orthorhombic CsCdI2Br (space group Pmmm) (uniaxial strain ∥ [010]: +2.4%, transverse dimensions constant) was studied in DFT-LDA, where its energy relative to the unstrained cell equals 3.600 meV/atom and its uniaxial stress, positive in tension equals 1.260 GPa. Within PET-OMat-S (machine-learned potential), kieserite-type MgH2SeO5 (space group C2/c) (+3% uniaxial strain along [010], other dimensions held) is found to have an energy relative to the unstrained cell of 2.481 meV/atom and a uniaxial stress, positive in tension of 2.316 GPa. Within GGA-PBEsol, tetragonal BaSrTiHfO6 (space group I-4) (+2% equibiaxial strain in (110), other strain components zero) is found to have an energy relative to the unstrained cell of 12.48 meV/atom and a mean in-plane stress, positive in tension of 7.497 GPa. rhombohedral CdZnSi2O6 (space group R3) (+3% uniaxial deformation along [1-100]) was studied in GGA-PBEsol, where its energy relative to the unstrained cell equals 7.708 meV/atom and its uniaxial stress, positive in tension equals 8.426 GPa. Within DFT-LDA, orthorhombic hafnium titanate (space group Pmn2_1) (applied [001]–[010] shear of +3.38%) is found to have an energy relative to the unstrained cell of 0.781 meV/atom and a shear stress of 0.450 GPa. orthorhombic FeGeSi (space group Cmmm) (-3% (001) biaxial strain) was studied in PET-OMat-S (machine-learned potential), where its energy relative to the unstrained cell equals 26.87 meV/atom and its mean in-plane stress, positive in tension equals -11.20 GPa. Within SevenNet-0 (machine-learned potential), α-cesium lead trichloride (-1.6% (001) biaxial strain) is found to have an energy relative to the unstrained cell of 3.315 meV/atom and a mean in-plane stress, positive in tension of -0.894 GPa. wurtzite indium(III) phosphide (space group P6_3mc) (+1.6% uniaxial deformation along [1-100]) was studied in r2SCAN meta-GGA, where its energy relative to the unstrained cell equals 1.734 meV/atom and its uniaxial stress, positive in tension equals 1.502 GPa. Within PET-OMAD-S (machine-learned potential), trigonal CdZnSSe (space group P3m1) (+1.2% uniaxial deformation along [0001]) is found to have an energy relative to the unstrained cell of 0.949 meV/atom and a uniaxial stress, positive in tension of 1.078 GPa. hexagonal MgSc2C2 (space group P-6m2) (+0.5% (0001) biaxial strain) was studied in GGA-PBE, where its energy relative to the unstrained cell equals 0.488 meV/atom and its mean in-plane stress, positive in tension equals 1.153 GPa. Within GGA-PBEsol, Ti2N2O (space group Cmc21) (-3% biaxial strain in the (100) plane) is found to have an energy relative to the unstrained cell of 10.10 meV/atom and a mean in-plane stress, positive in tension of -2.865 GPa. Within PET-OMat-S (machine-learned potential), NaVO2 (space group C2/m) (+0.8% biaxial strain in the (100) plane) is found to have an energy relative to the unstrained cell of 0.686 meV/atom and a mean in-plane stress, positive in tension of 1.309 GPa. orthorhombic In2BSb3 (space group Imm2) (+2.4% uniaxial deformation along [001]) was studied in PET-MAD-S 1.6 (machine-learned potential), where its energy relative to the unstrained cell equals 3.157 meV/atom and its uniaxial stress, positive in tension equals 1.474 GPa. RhCo3 (space group Pmm2) (+1.5% uniaxial strain along [001]) was studied in MACE-MPA-0 (machine-learned potential), where its energy relative to the unstrained cell equals 2.053 meV/atom and its uniaxial stress, positive in tension equals 3.628 GPa. Within GGA-PBEsol, rhombohedral GeSi4 (space group R3m) (-1.5% (0001) biaxial strain) is found to have an energy relative to the unstrained cell of 6.405 meV/atom and a mean in-plane stress, positive in tension of -3.336 GPa. Within GGA-PBEsol, cubic Mg2OsH6 (space group Fm-3m) (+1% (111) biaxial strain) is found to have an energy relative to the unstrained cell of 0.762 meV/atom and a mean in-plane stress, positive in tension of 1.739 GPa.